La8Ag2Al (C2/m), (110) surface, 14.8 Å film; DFT-r2SCAN; average nearest-neighbor distance: 3.098 Å; separation of the film's two opposite outermost atomic planes: 14.41 Å; minimum distance between any two atoms: 2.997 Å
tetragonal ZnO (I4/m), (110) facet, 11.6 Å film; vdW-DF2; VBM depth below vacuum: 6.25 eV [lab value: ZnO (P63mc): ionisation energy = 7.3 eV (n-type, photoelectric emission)]
TiS2I2, V substituting for Ti in a sheet, 1 in 8; DFT-HSE06; a-axis lattice constant: 7.141 Å; cell length b: 11.86 Å; thickness d from the bottommost to the topmost atom: 3.844 Å; average distance from the impurity site to the 4 nearest atoms: 2.423 Å; relative variation of the area per atom: -0.326 %
MgCo3Al2, (110) film, about 8 Å thick, with Ga for the outermost Al; DFT-HSE06; DOS near EF (about ±0.2 eV): 0.181 states/eV per atom; spin polarization around the Fermi energy: 24.49 %; largest atomic spin magnetic moment: 1.907 μ_B
monoclinic Pb7Se6Te (C2/m); PET-OMAD-S (machine-learned potential); modulus of rigidity (Hill average): 21.18 GPa; VRH-averaged elastic modulus E: 55.14 GPa; Poisson's ratio νH in the Hill approximation: 0.302; longitudinal sound speed in the polycrystalline material: 2.991 km s⁻¹; aggregate shear-wave velocity VS: 1.593 km s⁻¹; Debye temperature derived from elastic moduli: 172.2 K
orthorhombic MgNb2S4 (Pnnm); r²SCAN+rVV10; mean atomic volume: 17.9 A^3/atom
B1 AlN, selenium-on-aluminum substitution (Se_Al), 1 in 27; r²SCAN-L; net spin magnetic moment per cell: 1 μ_B; largest atomic spin magnetic moment: 0.404 μ_B
rhombohedral MgCd3Zn2O6 (R3), neutral missing oxygen atom (v_O) (site 1 of 4), 24-atom cell, from the pure elements; DFT (LDA) (remark: doubtful: it includes the strain energy of another functional's geometry); formation energy E_f: 2.85 eV
Cu2STe (I-42d); PET-OMAD-S (machine-learned potential); modulus of rigidity (Hill average): 6.02 GPa; VRH-averaged elastic modulus E: 17.61 GPa; elastic tensor component C11: 80.28 GPa; elastic tensor component C12: 75.97 GPa; elastic tensor component C13: 72.87 GPa; elastic tensor component C33: 80.93 GPa
orthorhombic HfNiSi3 (Cmmm), (100) facet, 7.7 Å film; r²SCAN+rVV10+SOC; surface energy γ: 1.69 J/m²
IrPd3 (I4/mmm), (100) surface, 3.9 Å film; DFT-PBEsol; DOS near EF (about ±0.2 eV): 2.097 states/eV per atom
tetragonal Ti2RhSi2 (P4/mbm), (100) facet, 12.2 Å film; MACE-MPA-0 (machine-learned potential); surface energy γ: 2.14 J/m²
tetragonal YbNi4P2 (P42/mnm), neutral missing phosphorus atom (v_P), 28-atom cell, from the pure elements; DFT-PBEsol; formation energy E_f: 3.53 eV
RhPtPd4, film, in (001) orientation,, about 13 Å thick (on the ordered crystal's own axes), with Cu for the outermost Pd; HSE12s; DOS near EF (about ±0.2 eV): 0.410 states/eV per atom; spin polarization around the Fermi energy: -53.31 %; largest atomic spin magnetic moment: 1.794 μ_B
Nb2Co3Zn2 (R-3m), (10-11) surface, 10.7 Å film; SOGGA (remark: doubtful); workfunction: 3.56 eV
rhombohedral Ba6IrPt (R-3); DFT-HSE06; DOS near EF (about ±0.2 eV): 0.815 states/eV per atom
monoclinic TaV2SnS8 (P2/m), aluminum-on-vanadium substitution (Al_V) (site 2 of 2), 1 in 4; r²SCAN+D3(BJ); substitution energy: 0.26 eV
orthorhombic Ti2VMo5N4 (Pmm2), neutral missing titanium atom (Va_Ti) (site 1 of 2), 24-atom cell, from the pure elements; DFT-r2SCAN; formation energy E_f: 3.66 eV
trigonal TiSnS3Se (P3m1), neutral missing titanium atom (v_Ti) (next to 3 S and 3 Se), 36-atom cell, from the pure elements; SevenNet-l3i5+D3(BJ) (machine-learned potential) (remark: doubtful); formation energy E_f: 4.96 eV
monoclinic Cd4HgS4Te (Cm); PET-MAD-S 1.6 (machine-learned potential); ΔEf: -0.66 eV atom⁻¹
rhombohedral BaPdNiGa (R3m), (11-20) facet, 8.6 Å film; DFT-r2SCAN; surface energy γ: 0.92 J/m²
Mo3S5Te, phosphorus-on-sulfur substitution (P_S) (site 3 of 5) in a sheet, 1 in 15; DFT-r2SCAN (remark: doubtful); VBM depth below vacuum: 5.38 eV
SnPtS3Se (Cm); rVV10 (remark: without LO-TO splitting); highest Γ-point phonon frequency: 324 cm-1
monoclinic Nb3WMo6 (P21/m); DFT-HSE06 (remark: doubtful: it includes the strain energy of another functional's geometry); ΔEf: -0.11 eV atom⁻¹
Pd8AgZn2 (Immm), (010) surface, 10.3 Å film; HSEsol; DOS near EF (about ±0.2 eV): 0.583 states/eV per atom
Sr2SnO2S2 (C2/m), (010) surface, 5.7 Å film; DFT-PBEsol; VBM depth below vacuum: 3.90 eV
monoclinic Sc6Sb2As3Te (C2/m); DFT-HSE06; DOS near EF (about ±0.4 eV): 0.219 states/eV per atom
orthorhombic Ag2CdSiS2Se2 (Fmm2), (110) facet, 11.3 Å film; optPBE-vdW; VBM depth below vacuum: 6.05 eV
rhombohedral SnGe4S4Te (R3m); DFT-r2SCAN (remark: doubtful: the gap is so narrow that the bands may be inverted); directional harmonic mean hole mass ⟨1/mh*⟩⁻¹: 0.131 m_e
tetragonal BaMgPt2In (I-4m2), cadmium-on-indium substitution (Cd_In), 1 in 5; optPBE-vdW (remark: doubtful: it includes the strain energy of another functional's geometry); substitution energy: 0.29 eV
tetragonal CaCu4Zn4 (I4/m), (101) facet, 3.8 Å film; DFT-r2SCAN (remark: doubtful); DOS near EF (about ±0.2 eV): 0.239 states/eV per atom
hexagonal Cr2MoVN4 (P-6m2); PBEsol+DMFT; largest long-lived d-shell local moment in the paramagnetic state: 0.627 μ_B; largest instantaneous d-shell magnetic moment: 1.983 μ_B